According to transition-state theory on rev-vdW-DF2//r2SCAN+rVV10, the reaction O-H* + O-PO(OMe)2* → (O)2PO(OMe)* + MeOH (later ligand exchange; following O-H* + PO(OMe)3 → O-PO(OMe)2* + MeOH; the grafted P is bonded to one O of the surface) on amorphous SiO2 with a surface OH density of 4.1 nm⁻² (periodic cell with a 1.45 nm² cross section) (remark: r2SCAN+rVV10 missed its lab check on barriers; one patch of a glass that a learned potential made) has a log10 of the first-order rate constant for barrier crossing in 1/s at 100 °C of -15.1, a log10 of the first-order rate constant for barrier crossing in 1/s at 200 °C of -9.5, a log10 of the first-order rate constant for barrier crossing in 1/s at 300 °C of -5.9 and a log10 of the first-order rate constant for barrier crossing in 1/s at 400 °C of -3.4. At the transition-state theory on r2SCAN+rVV10 level, the reaction N-H* + SiH3(NsBu2) → N-SiH3* + HNsBu2 (first ligand exchange; NsBu2 = di-sec-butylamido) on β-Si3N4(0001) with 6.0 NH2 and 6.0 NH per nm² (1.50 nm² cell) (remark: this method missed its lab check on barriers) shows a log10 of the first-order rate constant in s⁻¹ for barrier crossing from the adsorbed state at 100 °C of -5.2, a log10 of the first-order rate constant in s⁻¹ for barrier crossing from the adsorbed state at 200 °C of -1.5, a log10 of the first-order rate constant in s⁻¹ for barrier crossing from the adsorbed state at 300 °C of 0.9 and a log10 of the first-order rate constant in s⁻¹ for barrier crossing from the adsorbed state at 400 °C of 2.6. At the transition-state theory on HSE06-D3(BJ)//r2SCAN+rVV10 level, the etch step *Al + *OH + HBr(g) → *Al-Br + H2O(g) (HBr turning OH into H2O) on α-Al2O3(0001) hydroxylated to 5.1 terminal OH and 5.1 bridging OH per nm² (periodic slab with a lateral area of 1.37 nm²) (remark: not checked against measurements; a barrierless path may exist; a higher saddle may lie on the way; other bonds change too; the products lie above the transition state; the saddle covers only a later part of the step) shows a lg(k/s⁻¹) for surmounting the energy barrier from the path's initial geometry at 25 °C of 10.0, a lg(k/s⁻¹) for surmounting the energy barrier from the path's initial geometry at 250 °C of 11.0 and a lg(k/s⁻¹) for surmounting the energy barrier from the path's initial geometry at 600 °C of 11.5.